Si-alloyed polar Pca2₁ Hf0.75Zr0.25O2 with Si on 6.25% of cation sites, no applied stress, one quasirandom Hf23Zr7Si2O64 supercell, single-domain homogeneous reversal by way of the T phase (P4_2/nmc) by r²SCAN (remark: not checked against measurements; the tetragonal structure is distorted) => ferroelectric switching barrier 17.4 meV per formula unit, relative energy of the reversed state (initial state = 0, dopants not redistributed) -0.1 meV per formula unit, Ps along c (ΔP/2) 38.7 μC/cm²
one adsorbed tungsten atom at a step with a triangular microfacet (B type) on the (0001) surface of rhenium by r²SCAN+rVV10 => energy at the lower step edge relative to the terrace -0.979 eV
hexagonal La2O3, pair made of a germanium atom occupying a lanthanum lattice site and a silicon atom occupying a lanthanum lattice site, -1 charge state, S = 1/2, symmetry close to C1 by HSE06 (remark: this charge is never the stable one) => total germanium spin population 0.52 electrons, total lanthanum spin population 0.17 electrons, total oxygen spin population 0.31 electrons, total silicon spin population 0.00 electrons
Ir (Fm-3m), Cl-O pair (Cl off-centre on a vacant Ir site and O off-centre on a vacant Ir site), 108-site supercell, 2.48 Å apart, on lattice sites 2.72 Å apart, sharing no host neighbours, Cl beside 3 Ir, O beside 3 Ir by r²SCAN => minimum O-Ir distance 1.96 Å, offset Δr(O) from the lattice site 1.28 Å
Pca2_1 ZrO2 (111) slab in vacuum (6 cation layers), polar axis c, with 1 × (OH⁻ added on the positive face and H⁺ added on the negative face), doped with 1 Si for Zr per 46 Å² cell, dopants in the outermost cation layer at the polarization's negative face by r²SCAN+rVV10 (remark: not checked against measurements; includes a lasting rearrangement of the host) => mean effective co-ordination number of silicon 4.0, mean Si bond distance 1.641 Å, average net Bader charge per Si atom 3.20 e, mean change in the vectors of bonds distant from the dopant sites 0.01 Å
the reaction AlH(CH3)2* → AlH(CH3)* + CH3* on Al-terminated RuAl(100) precovered with 5.6 Cl per nm², 1.07 nm² cell by harmonic transition-state theory on rev-vdW-DF2 (remark: this method missed its lab check on clean surfaces' barriers; the barrier may be too high, as the path starts above the reactants' lowest state; the search may have missed a lower arrangement of the layer; no saddle was found on the path) => lg(k_fwd/s⁻¹) at 200 °C 5.4, lg(k_fwd/s⁻¹) at 300 °C 6.9, lg(k_fwd/s⁻¹) at 400 °C 8.0, log10 of the backward rate constant in site⁻¹ s⁻¹ at 300 °C and unit coverages 6.6, decadic logarithm of the reactive sticking coefficient at 300 °C in the absence of blocking by the layer 0.0
a-SiO2 (4.1 OH/nm²), band of the O-H stretch of hydrogen-bonded OH bonded to Si (the higher in wavenumber of 2 such; one mode per cell) at the reacting site before the step O-H* + Si(nPr)(OMe)3 → O-Si(OMe)3* + C3H8, cell area 1.5 nm² by r²SCAN+rVV10 (remark: one small patch, and a learned potential made the glass) => avg. bond length (stretching bonds) 0.972 Å, interatomic force constant along the bond axis, from the Cartesian Hessian 44.4 eV/Å², length of the H···O hydrogen bond 1.90 Å
clean Si(001)-2×1, band of the twist of GeH2 bonded to two Ge (one mode per cell) at the reacting site after the step Ge2H6(g) → Ge2H5* + H* (at neighbouring atoms of two dimers in one row (bare Si and bare Ge)), 2.4 nm² cell by rev-vdW-DF2 (remark: not checked against measurements; the product may have lower forms) => per-cell infrared absorption intensity for light polarized normal to the surface 1.6 km/mol